DFT results

[DFT (r2SCAN)] MoCa3O6 (100) surface [P21/c, #14]: γ_surf = 1.03 J m⁻²
[DFT (r2SCAN)] thortveitite-type Sc2Ge2O7 [C2/m], (111) surface: γ_surf = 1.13 J m⁻²
[DFT (r2SCAN)] barium orthovanadate (Ba3V2O8) [R-3m, #166], (0001)-oriented surface: γ_surf = 0.56 J m⁻²
[DFT (r2SCAN)] MoSi2-type Hf2Cu [I4/mmm], (107) surface: γ_surf = 2.09 J m⁻²
[DFT (r2SCAN)] AlBiTeO6 (11-22) surface [P312, #149]: γ_surf = 1.01 J m⁻²
[DFT (r2SCAN)] NiTi2Zr (011) surface [Cmcm, #63], spin polarisation off: γ_surf = 2.14 J m⁻²
[DFT (r2SCAN)] Nb2Sn2O7 (001) surface [C2/m, #12]: γ_surf = 0.21 J m⁻²
[DFT (r2SCAN)] TiNdGe (001) surface [P4/nmm, #129]: γ_surf = 0.59 J m⁻²
[DFT (r2SCAN)] Co4Mn3Ge (112) surface [I4/mmm, #139]: γ_surf = 2.17 J m⁻²
[r2SCAN+rVV10] BaZnCl4 [Pbcn], (101) surface: γ_surf = 0.31 J m⁻²
[DFT (r2SCAN)] MoLuO4 (11-1) surface [C2/c, #15]: γ_surf = 1.17 J m⁻²
[DFT (r2SCAN)] SnBe2SiAs4 (121) surface [I-4, #82]: γ_surf = 0.92 J m⁻²